Calculated properties

With DFT-r2SCAN, we obtain for MnRh2Pt3 (C2/c, monoclinic) a mean net atomic charge of Mn from Bader analysis of 1.01 e, a mean net atomic charge of Rh from Bader analysis of 0.10 e and a mean net atomic charge of Pt from Bader analysis of -0.41 e. Calculations on Cs3Sc3ZrTe8 (R-3m, rhombohedral) with r2SCAN+rVV10 yield a mean net atomic charge of Cs from Bader analysis of 0.77 e, a mean net atomic charge of Sc from Bader analysis of 1.71 e, a mean net atomic charge of Zr from Bader analysis of 1.86 e and a mean net atomic charge of Te from Bader analysis of -1.16 e.